First-principles data

| Formula | System | Functional | Remark | Result |
|---|---|---|---|---|
| parallel bilayer of ZnBr2 in the CdI2 structure on ZrS2, stacking AbC–AbC | sites lettered from the bottom, anions in capitals, strained to a common lattice | HSE06 on r2SCAN+rVV10 geometries | not checked against measurements | calculated band gap 2.08 eV |
| an O vacancy near the interface of HfO2 on Ga-terminated GaAs(001) | 2.3 Å into the amorphous HfO2 from interface 2, the lower cation-terminated (001) face of GaAs against HfO2, at a site bonded to 3 Hf | HSE06 | one site in one model | total spin magnetization in charge state 0 0.00 μ_B; nearest Hf–Hf spacing across the vacancy for q = 0 3.33 Å |